Computed values

crystal	method	remark	E_ads at the step foot (vs. free atom, negative = bound) [eV]
a single Al adatom at a B step (with a triangular microfacet), with Ag in every second site of its edge, of Al(111)	GGA-PBEsol	the same calculation in r2SCAN+rVV10 missed its lab check on metal adatoms; the adatom is metastable, as it's lower once it enters or rearranges the surface; the added element's arrangement is assumed	-3.480
adsorbed Pt monomer at a type-B step (triangular microfacet) on Os(0001)	r2SCAN+rVV10	this method missed its lab check on metal adatoms	-6.498